Simulation summary

According to PBEsol ΔSCF on r²SCAN+rVV10 geometries, a surface O atom (bonded to H and Si, and to Hf of the adsorbate; level with the adsorbate-free surface's top heavy atom) beside the adsorbed product of the step Hf-O-H* + SiCl4 → Hf-O-SiCl3* + HCl (earlier: HfCl4 binds at O-H and loses Cl as HCl, then H2O replaces the grafted group's Cl with OH, releasing HCl (three times)) on α-cristobalite SiO2(101) with 4.9 single silanols per nm² (coverage 0.61 per nm²) (remark: its lab check passed, but had no case like this; the product may have lower forms) has a BE(O 1s) relative to E_vac of the surface prior to adsorption (single-line experimental calibration) of 539.66 eV and an O 1s BE shift from the substrate signal of 1.72 eV.
At the r²SCAN level, 1/3[-12-10](10-11) slip in hexagonal Re in P63/mmc, No. 194 (remark: not checked against measurements) shows a γ_usf with in-plane atomic positions held fixed and relaxation along the plane normal of 1760 mJ/m², a fractional slip displacement at the energy maximum, relaxed only along the plane normal of 0.5 and an ideal shear strength (atoms relaxed only normal to the slip plane) of 20.48 GPa.
At the RPBE level, the Σ3 (111) symmetric tilt grain boundary about the [1-10] axis in CsCl-type RuAl, with an interstitial C (1.62 solute atoms/nm²) (remark: not checked against measurements; the solute's site lies off the boundary plane) shows an E_seg (best site, relative to the matching site in bulk RuAl, negative if bound) of 0.33 eV.
According to DD-PBE0, oxygen vacancy in amorphous gallium–zinc oxide (Ga:Zn atomic ratio 2:1) (simulation cell of 168 atoms, sample ID 7) (remark: a learned potential made the glass; not checked against measurements; corrected for the glass's own relaxation) has an Ec − E(+2/0), lowest-energy site for each charge state of 0.51 eV.
According to scalar-relativistic LDA, a neutral Al atom interacting with a neutral Sn atom in vacuum (b = 0 trajectory on the lowest electronic state found, as a function of relative translational energy) (remark: not checked against measurements) has a r_min at 1 eV of 1.881 angstrom, a r_min at 3 eV of 1.771 angstrom, a r_min at 10 eV of 1.560 angstrom, a r_min at 30 eV of 1.298 angstrom, a r_min at 100 eV of 1.012 angstrom and a r_min at 300 eV of 0.780 angstrom.
According to HSE06-D3(BJ)//r²SCAN+rVV10, the reaction Ga* + TMEDA(g) → Ga(TMEDA)* (TMEDA = tetramethylethylenediamine) at a top Ga atom (originally bonded to 5 F) on 5-fold site on the GaF3(01-12) surface (2.01 nm^2 surface supercell) (remark: not checked against measurements) has an energy change on ligand uptake of -2.89 eV.
According to ωB97M-V//r²SCAN+rVV10, the reaction O-H* + AlMe2(OiPr) → O-AlMe(OiPr)* + CH4 (first ligand exchange) on hydroxyl-covered (0001) face of hexagonal La2O3 with an areal density of 10.0 OH nm⁻² (periodic surface cell, 1.20 nm²) (remark: not checked against measurements) has an adsorption energy before reaction (negative if bound) of -2.95 eV, a ΔE_rxn from the separated reactants to the separated products of -3.59 eV, a reaction energy ΔE, separated reactants → separated products, at the most favorable site found of -3.80 eV, a reaction energy excluding product desorption (separated reactants to adsorbed products) of -3.84 eV and a desorption energy of the gas-phase product of 0.25 eV.
At the r²SCAN+rVV10 level, polar orthorhombic (Pca21) ZrO2 with Ni on 3.12% of the cation sites and compensating vacancies on 1.56% of the O sites (unstressed, one Zr31NiO63 special quasi-random structure, single-domain, long axis labelled 1, positive 3 along the polarization relative to the fluorite parent phase) (remark: not checked against measurements) shows an elastic stiffness coefficient c44 (Voigt notation) of 82 GPa, an elastic stiffness coefficient c55 (Voigt notation) of 81 GPa and an elastic stiffness coefficient c66 (Voigt notation) of 114 GPa.
At the r²SCAN+rVV10//rev-vdW-DF2 level, scission of surface-bound CHCHCH into surface-bound C2H2 and CH on Ni(111) (remark: the same calculation in rev-vdW-DF2 missed its lab check; the saddle has no imaginary mode on a rigid slab; the barrier may be too low, as DFT didn't follow the whole path) shows a forward barrier Ea,fwd, referenced to the adsorbed reactant of 0.81 eV.
At the r²SCAN level, a nitrogen interstitial in monoclinic InGaZnO4 in P2/m, No. 10 (cations ordered, energetically most favourable configuration at each charge) (remark: the supercell may bias an open shell's anisotropy; not checked against measurements) shows a biaxial strain coefficient of the formation energy, (001) plane, tensile strain positive, charge state q = 0 of -26 meV/% and a strain derivative of the defect formation energy under uniaxial tension along [100], charge state 0 of -28 meV/%.
At the ωB97M-V//ωB97X-D3(BJ) level, gaseous SnH2Cl (name: chlorodihydridotin) (remark: not checked against measurements) shows a vertical ionization energy of 8.76 eV, an adiabatic ionization energy of 7.82 eV, a vertical electron affinity EA_v of 1.86 eV, an electron affinity E(optimized neutral) − E(optimized anion) of 2.54 eV and a first VDE of the corresponding monoanion of 3.03 eV.
At the r²SCAN level, (111) cleavage with Pb replacing Cu atoms at the fracture plane in cubic Cu in Fm-3m, No. 225 (lead sheet concentration 4.52/nm², equivalent to 1 in every 4 primitive planar cells, neutral supercell, split at an interlayer distance of 2.06 Å) (remark: this method missed its lab check) shows a segregation energy per Pb atom from the bulk to the relaxed fracture surface (negative for an embrittler) of -2.60 eV and a relative change in relaxed W_sep vs. the pure crystal of -59.9 %.